Simulation summary

SevenNet-0 (machine-learned potential) gives Ba₆InBiSb (P6̄, no. 174) a volume of 45.1 Å³ per atom. r2SCAN predicts that ordered NbTe₁.₂₅S₀.₇₅ (Cm, no. 8) has a density of states within about 0.4 eV of the Fermi level of 0.652 states/eV per atom. PBEsol+U gives full-Heusler DyPd₂Pb a magnetic moment of 1.24 μB per atom. HSE06 gives Ti₂WAl (P4/mmm, no. 123) a density of states within about 0.2 eV of the Fermi level of 0.354 states/eV per atom and a mean Fermi velocity of 5.953 10⁵ m/s.